{"compound": "monoclinic Cd₁₅PbGe₈Si₈P₃₂", "space_group": "P2", "system": "(101) facet", "method": "r2SCAN meta-GGA", "surface energy [J/m²]": 0.7}